Calculations on Hg₉Cd₉Zn₂Te₄S₁₆ [P2, monoclinic] with r²SCAN+rVV10 yield a rigidity modulus of 16 GPa and a Young's modulus E of 43 GPa.

Calculations on GeSi [I4̄m2, tetragonal] with r2SCAN yield a mass density of 3.91 g/cm^3, a decomposition energy (negative if stable) of 10 meV/atom and a cohesive energy Ec of 4.26 eV atom⁻¹.

Calculations on AgBe2InSe4 [I-4] with HSE06 yield a theoretical Eg of 2.07 eV.

With r²SCAN with independent particles and HSE06's gap, we obtain for Ba₇SrPb₆Ti₂O₂₄ [R32, rhombohedral] (gap: HSE06, wavelength: 589, thickness: 500) a spread of the absorption onset energy E_onset between polarisations of 0.03 eV, an optical absorption coefficient α at 589 nm of 0.02 per μm, a photovoltaic efficiency limit for an absorber thickness of 500 nm of 14.3 % and an electronic contribution to the relative permittivity at the independent-particle level of 5.29.

With r2SCAN, we obtain for Fe₄SnSb [P6̄2m, hexagonal] a K0 of 51 GPa.

With r2SCAN, we obtain for LuMgAlO₄ [Pnma, orthorhombic] a formation enthalpy of -3.36 eV atom⁻¹.

Calculations on Mg₂TeSe [I4̄2d, tetragonal] with r2SCAN yield a K0 of 43 GPa.

Calculations on a (331)-oriented PbZn₂₆Te₂₇ surface [F4̄3m, cubic] with r²SCAN+rVV10 (remark: may be polar) yield a surface formation energy of 0.50 J/m².

With r2SCAN, we obtain for Pt₂CuB [P6₃/mmc, hexagonal] a theoretical Eg of 0.00 eV.

With RPBE, we obtain for a (0001)-oriented Cr₈Se₁₃ surface [P3, trigonal] a RPBE adsorption energy of H of 0.06 eV, a ΔE_OH* (RPBE) of -0.95 eV and a RPBE adsorption energy difference ΔE_H − ΔE_OH of 1.01 eV.

With r2SCAN, we obtain for Cu₃AsTe₄ [Pmn2₁, orthorhombic] a total magnetic moment per atom of 0.00 μ_B/atom.

With r2SCAN, we obtain for CsW₉N₁₂ [P6̄2m, hexagonal] a V/N of 13.1 Å³/atom.

With r2SCAN, we obtain for Cs₂BaSrH₆ [P2₁/c, monoclinic] a formation enthalpy of -0.44 eV atom⁻¹.

Calculations on CaMgS2 [Fd-3m] with HSE06 yield a theoretical minimum direct energy gap of 3.72 eV.

With r2SCAN, we obtain for the (10-12) surface of MgRh2Ga [P63/mmc] a surface formation energy of 1.49 J/m².

Calculations on NaAgAl₂O₄ [P3̄m1, trigonal] (put: acceptor, on: anion, density: 19, kelvin: 700, level: hse06) with the equilibrium of acceptors and holes (r²SCAN+rVV10, with HSE06's dopant levels and band edges) (remark: for the dopant alone) yield a log10 of the free hole concentration in cm⁻³ at 700 K of 16.4 and a Fermi level relative to the VBM at 700 K of 0.76 eV.

With r²SCAN+U+rVV10, we obtain for La2Cu(SeO3)4 [P21/c] a V/N of 15.4 Å³/atom.

Calculations on a (011̄8)-oriented Sc₇O₃N₄ surface [R3̄m, rhombohedral] with r2SCAN yield a surface formation energy of 1.70 J/m².

With HSE06, we obtain for LuAlO₃ perovskite a theoretical Eg of 7.71 eV.

With r2SCAN, we obtain for a (112)-oriented Y₂Ge₅ surface [Pmmn, orthorhombic] a surface formation energy of 0.84 J/m².

Calculations on Cs₂SiI₆ [Fm3̄m, cubic] with r2SCAN yield a rigidity modulus of 6 GPa and a Young's modulus E of 14 GPa.

With r2SCAN, we obtain for Yb₃LuNiCu₃Sn₄ [Pmc2₁, orthorhombic] a K0 of 78 GPa.

Calculations on CaCo7Al16O32 [P-43m] with r²SCAN+U (remark: the magnetic order is undecided) yield a maximum on-site magnetic moment of 2.50 μ_B, a μ_0M_s of 0.06 T and an energy by which FM order is favored over the best competing order of -9 meV per magnetic atom.

With r2SCAN, we obtain for Rb₃GdHf₂O₄N₂ [C2/m, monoclinic] (remark: the magnetic order is undecided) a maximum on-site magnetic moment of 6.86 μ_B, a μ_0M_s of 0.42 T and an energy by which FM order is favored over the best competing order of 0.0 meV per magnetic atom.

With HSE06, we obtain for half-Heusler ZrPtSn a theoretical minimum direct energy gap of 2.16 eV and a theoretical Eg^SOC of 1.18 eV.

Calculations on the (100) surface of PdSe2 [Pa-3] with r2SCAN yield an E_ads(O) from r2SCAN of 2.06 eV, a CO adsorption energy using the regularized-restored SCAN (r²SCAN) functional of -0.25 eV and a r2SCAN adsorption energy of O relative to that of CO of 2.32 eV.

With HSE06, we obtain for BaMg3Ga2Ge2O10Cl2 [P-1] a min[E_CB2(k) − E_CB1(k)] for k near the CBM (HSE06, up to 5 eV) of 2.13 eV.

With r2SCAN, we obtain for NdZnAl₃ [I4mm, tetragonal] a formation enthalpy of -0.45 eV atom⁻¹.

With r2SCAN, we obtain for RbSr3Nb8O16 [P21/m] a total magnetic moment per atom of 0.00 μ_B/atom.

Calculations on a (0001)-oriented Zr₃Ru₄Bi surface [R3̄m, rhombohedral] with r²SCAN+rVV10 yield a surface formation energy of 1.54 J/m².

Calculations on Li₃Ca₃Nd₃Mg₁₇Zn₃ [R3m, rhombohedral] with r2SCAN (remark: 4f moments left out; the magnetic order is undecided) yield a maximum on-site magnetic moment of 0.06 μ_B, a μ_0M_s of 0.01 T, a magnitude of the spin polarization at the Fermi level of 0.00 % and an energy by which FM order is favored over the best competing order of 4 meV per magnetic atom.

With DD-r²SCANH with spin-orbit coupling, we obtain for BiAlWO₆ [P3, trigonal] a smallest vertical gap relative to the band gap Eg, both from DD-r2SCANH of 0.43 eV.